Calculated properties

TaOSe in Cmmm, #65 by PBE -> K0 152 GPa
AuCu3-type YSn₃ by r2SCAN -> K0 63 GPa
Cs2GeF6 in Fm-3m by PBE+D3 -> K0 16 GPa
Pb3SiGe4 in P-43m by LDA -> K0 50 GPa
calcium zirconium oxide in P4mm, #99 by SevenNet-l3i5 (machine-learned potential) -> K0 91 GPa; vs experiment: CaZrO3 (GdFeO3-type perovskite, Pnma): bulk modulus 154 GPa (isothermal, from high-pressure compression)
HgBa2Ca2Zn3O8 in P4/mmm by SevenNet-0 (machine-learned potential) -> K0 76 GPa
niobium monocarbide in F4̄3m, #216 by PET-OMAD-S (machine-learned potential) -> K0 206 GPa; vs experiment: NbC (Fm-3m): bulk modulus 296 GPa
In2MoO6 in P42/mnm by r2SCAN -> K0 190 GPa
fcc titanium by LDA -> K0 124 GPa; vs experiment: Ti (P63/mmc): bulk modulus 110 GPa (commercial purity)
Co₅Ag₆Cu in P3m1, #156 by EAM (force field) -> K0 138 GPa
Te₂Ta₂S₉ in Fdd2, #43 by MACE-MPA-0+D3(BJ) (machine-learned potential) -> K0 27 GPa
antiperovskite Sc₃SnC by PET-OMat-S (machine-learned potential) -> K0 102 GPa